Simulation summary

Crystal  Symmetry  Case  Functional  Remark  Density of states within about 0.2 eV of the Fermi level [states/eV per atom]
rhombohedral Ag-In compound Ag4In(0001) slab  R-3m, #166  film thickness 11.7 Å  r²SCAN+SOC  doubtful  0.367